Calculations on Ni₃Fe₄(PO₄)₆ (P-1, no. 2) with HSE06 yield a maximum absolute local magnetic moment on Fe (atomic-sphere integration) of 4.00 Bohr magnetons, a maximum absolute local magnetic moment on Ni (atomic-sphere integration) of 1.76 Bohr magnetons and a maximum absolute local magnetic moment on O (atomic-sphere integration) of 0.12 Bohr magnetons.